crystal, symmetry, method, remark, result
CuNiS4, C2/c, r2SCAN+rVV10, -, absolute value of the nuclear quadrupole coupling constant of nickel 48.7 MHz; position of the highest-frequency peak in the nickel NQR spectrum 24.5 MHz
AuNi3Zn2, P4/mmm, r2SCAN meta-GGA, -, avg. Bader charge (Ni) -0.05 e; avg. Bader charge (Au) -0.35 e; avg. Bader charge (Zn) 0.25 e
Ga8Ge, Fmmm, r2SCAN meta-GGA, elastically unstable, elastic modulus c11 82.7 GPa; elastic modulus c12 62.9 GPa; elastic modulus c13 35.5 GPa; elastic modulus c22 92.7 GPa; elastic modulus c23 33.9 GPa; elastic modulus c33 109 GPa
Ca3In2Zn2, Cmmm, r2SCAN meta-GGA, -, nearest-neighbour Zn–Zn distance 2.50 Å; NN Zn–In separation 3.02 Å; NN Ca–Zn separation 3.10 Å; NN Ca–In separation 3.33 Å